Calculated properties

Formula  Symmetry  System  Method  Remark  Result
ordered Mg0.75Cd0.25Te  #215  Cd-site P, ordered alloy  HSE06  spin-orbit coupling matters here, and is left out; the host's gap may be too narrow  transition level ε(-1/-2) measured from the VBM 2.15 eV; transition level ε(-1/-2) measured down from the CBM 0.61 eV
In3AlAs4  P-43m  interstitial Au, an ordered alloy  DD-RSH-CAM + a hydrogenic model with r²SCAN's band mass  a lower state may be missing; spin-orbit coupling matters here, and is left out; less sure for a partly filled d or f shell; this method missed its lab check  transition level ε(+1/0) measured from the VBM 1.15 eV; transition level ε(+1/0) measured down from the CBM 0.00 eV
rutile GeO2  -  Ge-site Os, M_tot = 3 μ_B at q = +1, M_tot = 2 μ_B at q = 0  HISS  the spin is unsure; this method missed its lab check  transition level ε(+1/0) measured from the VBM 2.19 eV; transition level ε(+1/0) measured down from the CBM 2.85 eV
extra Al atom in amorphous sp²-bonded BN  -  ground-state site in each structural model, averaged over models  r²SCAN  not checked against measurements; the glass is a bond-switching model; charge or spin leaves the guest in some cells; an electronic state is unsure; a charge between them is left out, as it didn't stay on the guest; inside a band  transition level ε(+3/+1) measured from the VBM -0.83 eV
ordered Ga0.5Al0.5Sb  #115  Al-site P, ordered alloy  r²SCAN+rVV10 with HSE06 band edges  spin-orbit coupling matters here, and is left out  transition level ε(+2/+1) measured from the VBM 0.34 eV; transition level ε(+2/+1) measured down from the CBM 0.76 eV; transition level ε(+1/0) measured from the VBM 0.72 eV; transition level ε(+1/0) measured down from the CBM 0.38 eV
C  Fd-3m  Mg on C's site next to interstitial H, in its lowest form at each charge  r²SCAN  -  transition level ε(0/-1) measured from the VBM 1.66 eV; pressure coefficient of the (0/-1) transition level relative to the valence band maximum 2 meV/GPa; pressure coefficient of the energy separation from the (0/-1) level up to the CBM 3 meV/GPa
zinc-blende ZnS  -  Zn-site Pt  DD-RSH-CAM  spin-orbit coupling matters here, and is left out; a charge may not be stable; less sure for a partly filled d or f shell  transition level ε(+2/+1) measured from the VBM 0.05 eV; transition level ε(+2/+1) measured down from the CBM 4.05 eV; transition level ε(+1/0) measured from the VBM 1.11 eV; transition level ε(+1/0) measured down from the CBM 2.98 eV; transition level ε(0/-1) measured from the VBM 2.40 eV; transition level ε(0/-1) measured down from the CBM 1.69 eV
anatase (TiO2)  -  Ti-site Cu, M_tot = 5 μ_B at q = +2, M_tot = 4 μ_B at q = +1  DD-r²SCAN  the same atoms are lower as another defect; the host itself traps this carrier about as well  transition level ε(+2/+1) measured from the VBM 0.89 eV; transition level ε(+2/+1) measured down from the CBM 3.08 eV
monoclinic HfO2  P21/c  Sc on Hf's site next to interstitial Cu, net spin 0 μB at charge +2 and 1 μB at charge +1  DD-r²SCAN  -  transition level ε(+2/+1) measured from the VBM 1.19 eV; transition level ε(+2/+1) measured down from the CBM 5.39 eV
rutile MgF2  #136  F-site Br  r²SCAN with HSE06 band edges  an unsure finite-size correction; the carriers may be the host's own; a charge may not be stable; the host's gap may be too narrow  transition level ε(+4/+3) measured from the VBM 0.54 eV; transition level ε(+4/+3) measured down from the CBM 8.93 eV; transition level ε(+3/+2) measured from the VBM 0.76 eV; transition level ε(+3/+2) measured down from the CBM 8.71 eV
diamond cubic Si  Fd-3m  Sn on Si's site next to Zn on Si's site, in its lowest form at each charge  HSE06  the spin is unsure  transition level ε(0/-1) measured from the VBM 0.47 eV; pressure coefficient of the (0/-1) transition level relative to the valence band maximum 2 meV/GPa; pressure coefficient of the energy separation from the (0/-1) level up to the CBM -19 meV/GPa
α-Al2O3  #167  Al-site Ca adjacent to Al-site Ca, ground-state configuration in each charge state  HSE06  the pair may not be bound; not checked against measurements  transition level ε(-1/-2) measured from the VBM 1.84 eV; pressure coefficient of the (-1/-2) transition level relative to the valence band maximum 9 meV/GPa; pressure coefficient of the energy separation from the (-1/-2) level up to the CBM 43 meV/GPa
Si2CN4  Aea2  Gd on C's site  r²SCAN with HSE06 band edges  a charge may not be stable; the host's gap may be too narrow; this method missed its lab check; 4f levels left out  transition level ε(+2/+1) measured from the VBM 1.66 eV; transition level ε(+2/+1) measured down from the CBM 4.11 eV; transition level ε(+1/0) measured from the VBM 1.78 eV; transition level ε(+1/0) measured down from the CBM 3.99 eV
cubic Y2O3  -  O-site N adjacent to O-site N, ground-state configuration in each charge state  DD-r²SCAN  not checked against measurements  transition level ε(+3/+2) measured from the VBM 2.13 eV; pressure coefficient of the (+3/+2) transition level relative to the valence band maximum -34 meV/GPa; pressure coefficient of the energy separation from the (+3/+2) level up to the CBM 63 meV/GPa
ordered Mg0.5Zn0.5Se  #115  Zn-site vanadium, ordered alloy  HSE06  less sure for a partly filled d or f shell; the host's gap may be too narrow; this method missed its lab check  transition level ε(+1/0) measured from the VBM 1.52 eV; transition level ε(+1/0) measured down from the CBM 1.42 eV
Rh atom inserted into amorphous Zr2Al2O7  -  ground-state site in each structural model, averaged over models  DD-PBE0 on r²SCAN geometries  not checked against measurements; a learned potential made the glass  transition level ε(+3/+2) measured from the VBM 2.45 eV; transition level ε(+2/+1) measured from the VBM 2.91 eV; transition level ε(+1/-1) measured from the VBM 4.24 eV